Computed values

HSE06-D3(BJ)//r2SCAN+rVV10 gives the reaction HfI4 → HfI3* + I* on amorphous TiO2 with 4.1 OH per nm² (1.46 nm² cell) (remark: not checked against measurements; one patch of a glass that a learned potential made; other bonds change too) a reaction energy before product desorption, relative to the separated reactants of -2.06 eV.
r2SCAN+rVV10 predicts that GaN (wurtzite), Li content 12.5% and Nb content 12.5% of cation sites (stress-free, one quasi-random Ga36Li6Nb6N48 cell) has an ECN of N of 3.8 and a d_mean(N), bond length of 1.955 angstrom.
HSE06+rVV10 on r2SCAN+rVV10 geometries gives lone rhodium adatom on suspended monolayer 1H-MoS2 with a molybdenum monovacancy (remark: not checked against measurements; a trap on the path costs more to leave; assumes that the spin changes freely; leaving the opening costs more) a cross-layer diffusion barrier starting at the landing site of 0.14 eV.
HSE06 on r2SCAN geometries predicts that a Zn atom (bonded to 4 O at 1.89 to 2.03 Å) in amorphous InGaZnO4 (cooled at 270 K/ps) (defect-free, quenched sample 6) (remark: such values missed their lab check; a learned potential made the glass) has a nuclear quadrupole coupling constant C_Q of ⁶⁷Zn of -20.8 MHz.
GGA-PBEsol gives TiO2 in the rutile structure with Al on 2 of the Ti sites and 1 O site left vacant in 16 formula units (lowest arrangement found, (101) film clamped to the lattice of SnO2, space group P1, the ideal rutile cell's axes, single domain at 0 K and fixed strain) (remark: the same calculation in r2SCAN+rVV10 missed its lab check; the rutile cell can't hold a distortion that may lower it; for one orientation of the dopants; the cell is polar, so this may be a frozen ferroelectric's response; undoped rutile TiO2 comes out much too soft) a lowest eigenvalue of ε(0) of 25.3, a median eigenvalue of the static permittivity tensor ε_s of 81.9 and a highest principal value of the static permittivity tensor of 98.6.
transition-state theory on ωB97M-V//r2SCAN+rVV10 predicts that the reaction O-H* + Mo(NMe2)4 → O-Mo(NMe2)3* + HNMe2 (Mo(NMe2)4 = tetrakis(dimethylamido)molybdenum) on amorphous SiO2 with 4.1 OH per nm² (1.45 nm² cell, gas at 10 Pa) (remark: r2SCAN+rVV10 missed its lab check on sticking probabilities; an upper limit; no saddle was found; one patch of a glass that a learned potential made; the slab has a lower form) has a log10 of the reaction probability at 250 °C of 0.0.
r2SCAN-D4//ωB97X-D3(BJ) predicts that the gas-phase ion-pair formation e⁻ + AlHMe2 → AlHMe⁺ + CH3⁻ + e⁻ (remark: not checked against measurements) has a thermochemical threshold at 0 K of 10.12 eV.
transition-state theory on optB88-vdW//r2SCAN+rVV10 predicts that the reaction [CH3O3S]* + HfCp(NMe2)3 → NMe2* + [CH3O3S]Hf(C5H5)(NMe2)2 (HfCp(NMe2)3 = (cyclopentadienyl)tris(dimethylamido)hafnium) at a full inhibitor layer of methanesulfonic acid (bound by MeSO3H → CH3SO3* + ½ H2; 5.4 per nm²) on bare copper(111) (1.48 nm² cell, gas at 10 Pa) (remark: not checked against measurements; a surface atom is drawn up, over an unknown barrier; an inhibitor lifts off the surface, over an unknown barrier; from a constrained structure, not a true saddle; the reference layer relaxed to a lower form; with estimated vibrations) has a log10 of the rate constant from the adsorbed state in s⁻¹ at 250 °C of -2.9.
HSE gives substitutional Al on the Mo site in freestanding 2H-MoSe2 monolayer (remark: a charge is only barely stable; such values missed their lab check) a charge-state transition level (−/2−) referenced to the VBM of 1.91 eV, a charge-state transition level (−/2−) under the CBM of 0.07 eV and a defect level ε(-1/-2) with respect to the vacuum level of -3.82 eV.
r2SCAN ΔSCF on r2SCAN+rVV10 geometries gives an O atom (in CHO2; bonded to C, and to Zn of the surface) of reacted HCOOH (split into CHO2 (on Zn) and H (on O)) on fluorinated wurtzite ZnO(10-10), with 11.9 F per nm² (coverage 0.75 per nm²) (remark: its lab check passed, but had no case like this; the surface is metastable, as it has a lower form; other products may be lower) an O 1s core-level binding energy (CLBE, from the surface's pre-adsorption vacuum level, aligned to one measured peak) of 538.77 eV, an O 1s binding energy shift relative to the substrate peak of 1.60 eV, an O 1s CLS in the initial-state approximation, relative to the substrate peak of 0.08 eV and a final-state contribution to the O 1s core-level shift relative to the substrate peak of 1.52 eV.
r2SCAN-D4//ωB97X-D3(BJ) predicts that the gas-phase dissociative ionization e⁻ + Zn(OH)(hfac) → Zn(hfac)⁺ + OH + 2 e⁻ (hfac: hexafluoroacetylacetonato) (remark: not checked against measurements) has a thermochemical threshold at 0 K of 11.96 eV.
RPBE//rev-vdW-DF2 gives the elementary step Ti(NH3)F* → TiF* + NH3* on TiN(100) with mixed N/Ti termination an activation energy (E_a) relative to the adsorbed reactant state of 0.40 eV.